Calculated properties

| Compound | Space group | Functional | Remark | Energy of mixing from Bi2Sn2O7 and Sb2Sn2O7 in the Fd-3m structure [meV/atom] |
|---|---|---|---|---|
| orthorhombic BiSbSn<sub>2</sub>O<sub>7</sub> | #74 | PBE | doubtful: the cell and its end members may not have kept one structure | -1.332 |